formula	symmetry	case	theory	result	experiment
CoPt$_4$	I4/mmm	-	DFT-r2SCAN	lattice constant a 2.732 Å; lattice constant c 19.46 Å	-
AgZn$_2$AlO$_4$	I$\bar{4}$2m	-	DFT-r2SCAN	lattice constant a 4.817 Å; lattice constant c 8.353 Å	-
Cd2Zn2S3Se	Fmm2	-	DFT-HSE06	lattice constant a 8.027 Å; lattice constant b 8.078 Å; lattice constant c 11.54 Å	-
α-titanium	P6$_3$/mmc	-	DFT-r2SCAN	lattice constant a 2.936 Å; lattice constant c 4.635 Å	a = 2.95, c = 4.65 Å (α (hcp))
Ca$_2$Cu$_4$GeAs$_3$	P$\bar{4}$m2	-	DFT-r2SCAN	lattice constant a 4.095 Å; lattice constant c 10.38 Å	-
Mo5Ru8Co	Cm	Ti substituting for Mo (next to 8 Mo and 4 Ru), 1 in 15	DFT-r2SCAN	lattice constant a 22.70 Å; lattice constant b 2.722 Å; lattice constant c 6.383 Å; mean distance from the doped site to its 12 nearest neighbours 2.781 Å; change in volume per atom 0.087 %	-
CoNiGe	Pmc2$_1$	-	DFT-PBEsol	lattice constant a 3.770 Å; lattice constant b 7.160 Å; lattice constant c 4.998 Å	-
In3GaAs2Sb2	Pmm2	Al substituting for In (site 2 of 2), 1 in 12	DFT-r2SCAN	lattice constant a 4.371 Å; lattice constant b 8.788 Å; lattice constant c 6.214 Å; mean distance from the doped site to its 4 nearest neighbours 2.588 Å; change in volume per atom -1.277 %	-